Computed values

The band of the Si-O stretch of OH bonded to Si (mixed with the bend of OH bonded to Si; motion of the slab's own bonds; the higher in wavenumber of 2 such; one mode per cell) at the reacting site after the step O-H* + SiMe3(OMe) → O-SiMe2(OMe)* + CH4 on amorphous SiO₂ surface with 4.1 OH groups per nm² (in-plane cell area of 1.5 nm²) was studied in DFT (PBEsol) (remark: one small patch, and a learned potential made the glass; the product may have lower forms), where its mean length of the stretching bonds equals 1.606 Å.